DFT results

monoclinic HfO2 [P21/c], calcium–vacancy complex (CaHf–VO), minimum-energy configuration at every charge state by HSE06 (remark: not checked against measurements) → formation energy relative to the unstrained crystal at -1.5% hydrostatic volume strain, charge -2, Fermi energy at the valence band edge 134 meV, formation energy relative to the unstrained crystal at +1.5% hydrostatic volume strain, charge -2, Fermi energy at the valence band edge -112 meV, strain-induced shift in formation energy under -2% in-plane biaxial strain on (001), q = -2, E_F = E_VBM 400 meV, strain-induced shift in formation energy under +2% in-plane biaxial strain on (001), q = -2, E_F = E_VBM -353 meV, strain-induced shift in formation energy for charge state q = -2 with E_F at the valence band maximum, uniaxial stress along [100], ε = -1% 107 meV, strain-induced shift in formation energy for charge state q = -2 with E_F at the valence band maximum, uniaxial stress along [100], ε = +1% -112 meV
amorphous oxide with a metal composition of In:Ga:Zn = 3:2:1, O atom (bonded to 2 In and 1 Ga; 2.82 Å from the defect) at interstitial H (charge -1; as H on metal; nearest metals Zn at 1.7 Å, In at 1.8 Å, In at 2.6 Å, In at 3.3 Å and Ga at 3.7 Å) by LAK on r²SCAN geometries (remark: such values missed their lab check; a learned potential made the glass; usually not the lowest form at this charge) → ¹⁷O quadrupole coupling constant (C_Q) 4.46 MHz
α-cristobalite SiO2(101) slab with 4.9 single Si–OH groups per square nanometer of surface, reaction O-AlH2(NEtMe2)* + NH3 → O-AlH(NH2)(NEtMe2)* + H2 (co-reactant's ligand exchange; following O-H* + AlH3(NEtMe2) → O-AlH2(NEtMe2)* + H2; the grafted Al is bonded to one O of the surface), A_cell = 1.63 nm² by transition-state theory on r²SCAN+rVV10 (remark: this method missed its lab check on barriers; a lower path may exist) → log10(k_f/s⁻¹) at 300 °C starting from the adsorbed pre-reaction complex 7.1, log10(k_f/s⁻¹) at 400 °C starting from the adsorbed pre-reaction complex 7.8
the reaction Si3H8* → SiH3SiH2SiH2* + H* on Si-terminated IrSi(011) (axes b < a < c) precovered with 5.1 F per nm², 1.57 nm² cell by r²SCAN+rVV10//rev-vdW-DF2 (remark: not checked against measurements; an adsorbed state may be short-lived; it may split as it lands) → reaction energy relative to isolated adsorbed species, without coadsorbate interactions -1.80 eV
amorphous oxide with a metal composition of In:Ga:Zn = 2:1:3, O atom (bonded to 3 In and 1 Zn; 2.92 Å from the defect) at an O vacancy holding one H (charge -1; as H on metal; the missing O was bonded to 3 In; nearest metals In at 2.1 Å, In at 2.6 Å, In at 2.6 Å, Ga at 2.6 Å and Ga at 3.1 Å) by r²SCAN (remark: not checked against measurements; a learned potential made the glass; the structure isn't a minimum in HSE06; it may ionize in a larger cell; metals trap two of the electrons, and in HSE06 such forms are almost never as stable as charge +1; without the cell's charged background, about 0.2 eV higher per unit of positive charge; with the core hole its sign may differ) → initial-state ΔBE(O 1s) vs. the O mean in the defect-free film -0.04 eV, initial-state oxygen 1s core-electron binding energy minus that of the same atom without the defect -0.08 eV
a-InGaO (In:Ga = 1:5), O atom (neighbours Ga at 1.81 Å (which has 4 O), Ga at 1.88 Å (5 O), In at 2.16 Å (5 O); 2.51 Å from the defect) at an O vacancy holding one H (charge -1; as H on metal; the missing O was bonded to 1 In and 2 Ga; nearest metals Ga at 1.3 Å, Ga at 2.0 Å, In at 2.2 Å, Ga at 3.5 Å and Ga at 3.6 Å) by HSE06 ΔSCF on r²SCAN geometries (remark: not checked against measurements; a learned potential made the glass; metals trap two of the electrons, and in HSE06 such forms are almost never as stable as charge +1; without the cell's charged background, about 0.2 eV higher per unit of positive charge) → E_B(O 1s) − ⟨E_B(O 1s, defect-free film)⟩ -0.52 eV
a-InZnO (In:Zn = 2:1), O atom (bonded to 3 In and 1 Zn; 3.53 Å from the defect) at an O vacancy (charge 0; the missing O was bonded to 3 In and 1 Zn; nearest metals In at 1.6 Å, In at 2.1 Å, In at 2.4 Å, Zn at 2.7 Å and In at 3.7 Å) by LAK on r²SCAN geometries (remark: such values missed their lab check; a learned potential made the glass; it may ionize in a larger cell) → ¹⁷O quadrupole coupling constant (C_Q) -1.21 MHz
amorphous In-Ga-Zn oxide (In:Ga:Zn = 2:3:1), O atom (bonded to 1 In and 2 Ga at 1.86 to 2.11 Å), defect-free, quenched sample 7 by r²SCAN with semicore states (remark: such values missed their lab check; a learned potential made the glass) → ¹⁷O quadrupole coupling constant (C_Q) 4.02 MHz